Computed values

MACE-MPA-0 (machine-learned potential) predicts that Fe2PtNi [Cmmm, #65] has a shear modulus (Hill average) of 84.56 GPa, a Young's modulus (Hill average) of 221.7 GPa, a Poisson's ratio (Hill average) of 0.311, a longitudinal speed of sound in a polycrystal of 5.120 km/s, a transverse speed of sound in a polycrystal of 2.682 km/s and an elastic Debye temperature of 380.8 K.
PBEsol gives Hf2SSe3 [C2, #5] a mean distance from the Hf site to its 4 nearest neighbours of 2.473 Å.
PBE0 predicts that Cd2ZnS2Se [P3m1] has a calculated band gap of 2.1 eV.
PBE+D3(BJ) gives W4SeS7 [R3m, #160] (ε_biax = -0.5% in the (0001) plane) a volume of 18 Å³/atom.